Simulation summary

compound	symmetry	case	theory	remark	result
Zr2TiNi	P4mm	(110) surface, 6.5 Å film	DFT (PBEsol)	-	N(E) within ~0.2 eV of EF 1.464 states/eV per atom
InAl5P2As4	P1	neutral Al-on-As antisite (site 1 of 4), 24-atom cell	DFT (PBEsol)	doubtful: the moment doesn't fit the electron count, so bands are partly filled on this k-mesh	net magnetic moment of the simulation cell (spin only) 0.666 μB; largest local magnetic moment (spin contribution) 0.109 μB